First-principles data

Formula & Case & Theory & Strongest force attracting the CH$_3$ species back towards the surface [eV/Å] & Upward displacement of the CH$_3$ at maximum restoring force [Å] & Angle of departure from the surface normal as the recoiling CH$_3$ comes clear [degrees] & Parallel kinetic energy E$_∥$ of CH$_3$ on clearing the surface [eV] & KE_rot + KE_vib of CH$_3$ as it clears the surface [eV] & Total kinetic energy of the slab atoms at the moment the CH$_3$ comes clear [eV] \\
\hline
α-cristobalite SiO2(101) with 2.4 OSiMe3 and 2.4 OH per nm² & recoil ejection of CH3 from the surface, 5.055 eV center-of-mass recoil of CH$_3$ along the outward normal, with its C atom 1.00 Å below the highest atom and 1 C-Si bond to the substrate, cell area 1.63 nm², T = 0 K, one trajectory & r2SCAN molecular dynamics & 3.01 & 0.680 & 47 & 0.33 & 0.00 & 0.39 \\